Simulation summary

At the r²SCAN level, B2 Hg1 O6 Sr2 in R-3m (-1% biaxial strain in the (0001) plane) (remark: doubtful) shows a directional harmonic mean hole mass ⟨1/mh*⟩⁻¹ of 1.296 m_0.
According to WC, Co2 Si2 Zr1 in I4/mmm has a density of states N(E) averaged over approximately EF ± 0.2 eV of 0.505 states/eV per atom.
As measured, unstrained WSi2 (MoSi2 type (C11b), I4/mmm) has a density of 9.75 g/cm³ (X-ray density). As measured, unstrained WSi2 (MoSi2 type, I4/mmm) has a = 3.212, c = 7.835 Å. According to GGA-PBE, tetragonal tungsten disilicide (-2.25% uniaxial strain along [100]) has a c-axis lattice parameter of 7.894 Å, a crystal density of 9.850 g cm⁻³, an average nearest-neighbor distance ⟨dNN⟩ of 2.615 Å, a distance from silicon to the closest atom in its first coordination shell of 2.615 Å, a maximum first-shell bond length around silicon of 2.639 Å and an average Poisson strain of 0.444 %.
At the r²SCAN level, As6 B1 Ga1 In4 in Cm shows a heat of formation of -0.20 eV per atom.
According to GGA-PBEsol, Ga6 Mn1 in Cmcm has a density of states N(E) averaged over approximately EF ± 0.4 eV of 0.326 states/eV per atom.
At the GGA-PBE level, Mo6 Pb1 S4 Se4 in P-1 (-0.5% biaxial strain in the (001) plane) shows a strain energy per atom of 0.510 meV/atom and an average in-plane stress (tensile positive) of -0.498 GPa.
According to MACE-MPA-0+D3(BJ) (machine-learned potential), strontium stannate in Pm-3m (on the lattice of SrTiO3) has a lowest Γ-point phonon frequency excluding acoustic modes (imaginary reported as negative) of 125.3 cm⁻¹.
At the PET-OMat-S+D3(BJ) (machine-learned potential) level, rhombohedral aluminum carbide (+3% biaxial strain in the (0001) plane, other dimensions held) shows a strain energy per atom of 26.66 meV/atom and an average in-plane stress (tensile positive) of 11.63 GPa.